DFT results

Q: What does r2SCAN meta-GGA give for interstitial H in Ru5Si3 in Pbam?
A: The H binding energy (one added atom) is -0.42 eV, the volume change on inserting one H atom is 3.9 Å3 and the change in total magnetic moment of the cell on adding one H atom is 0.00 μ_B.

Q: What does r2SCAN meta-GGA give for a H interstitial in TbNiB in P4/nmm (remark: in a cell of 12 atoms)?
A: The H binding energy (one added atom) is 0.89 eV and the volume change on inserting one H atom is -2.5 Å3.